compound, symmetry, system, lab value, functional, remark, result
Hf1 O4 Si1(010) surface, "Cmmm, #65", d_slab = 16.4 Å, -, GGA-PBE, -, E_surf 1.24 J m⁻²
CsNiCl3, P63/mmc, -, "a = 7.18, c = 5.93 Å (smaller two-molecule cell, electron diffraction)", GGA-PBEsol, -, cell length a 7.094 Å; unit-cell edge length c 5.841 Å
FeIn2S4, Fd-3m, "Co substituting for In, 25% Co", -, GGA-PBE, -, cell length a 10.38 Å; mean dopant–neighbour distance over the 6 closest atoms 2.379 Å; lattice volume change on a per-atom basis -8.008 %
Hf1 Se1 Te1, "P3m1, #156", "nanosheet, 2 ML", -, rev-vdW-DF2, -, calculated E_g 0.00 eV
In1 N3 Sc1 Y1, "Imm2, #44", -, -, GGA-PBE, -, orientationally averaged effective hole mass (harmonic average) 0.634 m_0; arithmetic mean of the Voigt and Reuss shear moduli 96.06 GPa; VRH Young's modulus 241.8 GPa; Poisson's ratio (Hill) 0.258; polycrystalline longitudinal sound velocity 6.940 km s⁻¹
Pb2MgS2Se, P-3m1, "As substituting for S, under +3% of biaxial strain in the (0001) plane (on the ordered crystal's own axes), 12.5% As", -, GGA-PBEsol, -, calculated largest spacing between adjacent energy levels near the Fermi level 0.407 eV; calculated HOMO-LUMO energy gap ΔE_HL 0.000 eV
Ga1 In2 Te4, "P3m1, #156", "nanosheet, 1L", -, LDA, -, calculated E_g 0.00 eV
Hg1 Sb1 Se3, -, nanosheet, -, GGA-PBEsol, -, orientationally averaged effective hole mass (harmonic average) 0.261 m_0
rocksalt YN, "Fm-3m, #225", -, "a = 4.877 Å (NaCl type, 296 K), density = 5.9 g/cm³ (cubic, theoretical (fully dense) density)", GGA-PBE, -, cell length a 4.906 Å; calculated density 5.790 g/cm3; nearest-neighbor distance averaged over all atoms 2.453 Å; average nearest-neighbor distance around Y (CN = 6) 2.453 Å
rocksalt HfC, -, "substitutional P on the C site (PC), sublattice concentration 1/16", -, r²SCAN, doubtful, substitution energy E_sub 0.64 eV
C1 Ge1 Si2, "Cm, #8", "neutral Ge vacancy (VGe) (site 3 of 3), supercell of 36 atoms", -, LDA, -, DOS near E_F (about ±0.4 eV) 0.162 states/eV per atom
alpha-PtO2, "P-3m1, #164", "nanosheet, 4 ML", -, LDA, -, CBM depth below vacuum 6.11 eV